According to r2SCAN, PtAl2 (platinum dialuminide) [#225] (fluorite-type structure, in tension along [110], other stresses relaxed) has a transverse strain ε_[001] under an applied tensile strain of 1% of -0.5 %, a transverse strain ε_[001] under an applied tensile strain of 2.5% of -1.1 %, a transverse strain ε_[001] under an applied tensile strain of 5% of -1.9 %, a transverse strain ε_[001] under an applied tensile strain of 7.5% of -2.3 %, a transverse strain ε_[001] under an applied tensile strain of 10% of -2.8 % and a transverse strain ε_[001] under an applied tensile strain of 12.5% of -3.2 %.

According to r2SCAN, Rh (rhodium) [#225] (in tension along [210], other stresses relaxed) has a lateral strain ε_lat normal to the plane containing the load axis and [001] at 1% longitudinal tensile strain of -0.2 %, a lateral strain ε_lat normal to the plane containing the load axis and [001] at 2.5% longitudinal tensile strain of -0.4 %, a lateral strain ε_lat normal to the plane containing the load axis and [001] at 5% longitudinal tensile strain of -0.8 %, a lateral strain ε_lat normal to the plane containing the load axis and [001] at 7.5% longitudinal tensile strain of -1.0 %, a lateral strain ε_lat normal to the plane containing the load axis and [001] at 8.8% longitudinal tensile strain of -1.1 % and a lateral strain ε_lat normal to the plane containing the load axis and [001] at 10% longitudinal tensile strain of -1.2 %.

At the r2SCAN level, an ordered alloy with Ti on 1 of 16 Si sites in Si [Fd-3m] (neutral Si15Ti cell of symmetry F-43m, in tension along [111], other stresses relaxed) shows a lateral strain ε_lat normal to the plane containing the load axis and [1-10] at 1% longitudinal tensile strain of -0.2 %, a lateral strain ε_lat normal to the plane containing the load axis and [1-10] at 2.5% longitudinal tensile strain of -0.6 %, a lateral strain ε_lat normal to the plane containing the load axis and [1-10] at 5% longitudinal tensile strain of -1.1 %, a lateral strain ε_lat normal to the plane containing the load axis and [1-10] at 7.5% longitudinal tensile strain of -1.6 %, a lateral strain ε_lat normal to the plane containing the load axis and [1-10] at 10% longitudinal tensile strain of -2.1 % and a lateral strain ε_lat normal to the plane containing the load axis and [1-10] at 12.5% longitudinal tensile strain of -2.5 %.

At the r2SCAN level, Al (aluminum) [#225] (in tension along [221], other stresses relaxed) shows a transverse strain ε_[1-10] under an applied tensile strain of 15% of -2.5 %.

At the r2SCAN level, Ti (titanium) [#194] (in tension along [0001], other stresses relaxed) (remark: in r2SCAN the structure is unstable, or nearly so, even before it's strained) shows a lateral strain ε_lat normal to the plane containing the load axis and [2-1-10] at 1% longitudinal tensile strain of -0.3 %, a lateral strain ε_lat normal to the plane containing the load axis and [2-1-10] at 2.5% longitudinal tensile strain of -0.7 %, a lateral strain ε_lat normal to the plane containing the load axis and [2-1-10] at 5% longitudinal tensile strain of -1.2 %, a lateral strain ε_lat normal to the plane containing the load axis and [2-1-10] at 7.5% longitudinal tensile strain of -1.8 %, a lateral strain ε_lat normal to the plane containing the load axis and [2-1-10] at 10% longitudinal tensile strain of -2.5 % and a lateral strain ε_lat normal to the plane containing the load axis and [2-1-10] at 12.5% longitudinal tensile strain of -3.1 %.

According to r2SCAN, CoSi2 [Fm-3m] (fluorite-type structure, under a constant hydrostatic pressure of 4 GPa, in tension along [100], other stresses relaxed, stress and strain counted from the hydrostatic state) (remark: run without spin, though a magnetic state lies lower at the highest stress) has a lateral strain ε_lat normal to the plane containing the load axis and [010] at 1% longitudinal tensile strain of -0.4 %, a lateral strain ε_lat normal to the plane containing the load axis and [010] at 2.5% longitudinal tensile strain of -0.9 %, a lateral strain ε_lat normal to the plane containing the load axis and [010] at 5% longitudinal tensile strain of -1.8 %, a lateral strain ε_lat normal to the plane containing the load axis and [010] at 7.5% longitudinal tensile strain of -2.7 %, a lateral strain ε_lat normal to the plane containing the load axis and [010] at 10% longitudinal tensile strain of -3.5 % and a lateral strain ε_lat normal to the plane containing the load axis and [010] at 12.5% longitudinal tensile strain of -4.2 %.

At the r2SCAN level, Cu (copper) [#225] (under a constant hydrostatic pressure of 4 GPa, in tension along [111], other stresses relaxed, stress and strain counted from the hydrostatic state) (remark: past the first instability in r2SCAN) shows a lateral strain ε_lat normal to the plane containing the load axis and [1-10] at 22.5% longitudinal tensile strain of -3.1 %, a lateral strain ε_lat normal to the plane containing the load axis and [1-10] at 25% longitudinal tensile strain of -3.3 %, a lateral strain ε_lat normal to the plane containing the load axis and [1-10] at 27.5% longitudinal tensile strain of -3.5 % and a lateral strain ε_lat normal to the plane containing the load axis and [1-10] at 30% longitudinal tensile strain of -3.7 %.

At the r2SCAN level, MoSi2 (molybdenum disilicide) [#139] (C11b structure, in compression along [110], other stresses relaxed) (remark: past the first instability in r2SCAN) shows a lateral strain normal to both the load axis and [001] at 16% axial compression of 2.5 %, a lateral strain normal to both the load axis and [001] at 18% axial compression of 3.4 %, a lateral strain normal to both the load axis and [001] at 19% axial compression of 4.1 % and a lateral strain normal to both the load axis and [001] at 20% axial compression of 5.0 %.